First-principles data

GW (G0W0@r2SCAN) predicts that zinc silicate phase IV (start: r²SCAN) has a theoretical electronic band gap of 5.65 eV. As measured, Zn2SiO4 (willemite, R-3) has a band gap of 5.4 eV.

r2SCAN+rVV10 predicts that MgZr₆O₁₂ (R3̄, #148) has a net spin moment of 0.10 μB per atom.

DFT (r2SCAN) gives Cd₂Mn₃O₈ (C2/m, #12) a net spin moment of 0.00 μB per atom.

DFT (r2SCAN) predicts that NaRe₂O₆ (Fm3̄m, #225) has a bulk modulus B of 251 GPa.

DFT (r2SCAN) gives the (001) Y₂AgCd surface (P4/mmm, #123) a surface energy γ of 1.23 J/m2.

hybrid DFT (HSE06) gives Sr3Si2As4 (C2/c) a formation energy of -0.93 eV atom⁻¹.

r2SCAN+rVV10 predicts that Cu2HgSnTe2Se2 (Fmm2) has a formation energy of -0.23 eV atom⁻¹.

DFT (r2SCAN) gives FeNi₄Pt₄ (I4/mmm, #139) a bulk modulus B of 234 GPa.

DFT (r2SCAN) gives O at an interstitial site (Oᵢ) in IrSi₆₄ (R3̄m, #166) (remark: with the framework broken) an interstitial oxygen binding energy of 3.02 eV.

DFT (r2SCAN) predicts that the (310) Sc₄S₅ surface (I4/m, #87) has a surface energy γ of 0.65 J/m2.

DFT (r2SCAN) predicts that the (010) Bi₃GaTa₁₂O₃₆ surface (Cm, #8) has a surface energy γ of 0.78 J/m2.

DFT (r2SCAN) gives NiTe₇Se₈O₃₂ (P1, #1) a formation energy of -0.87 eV atom⁻¹.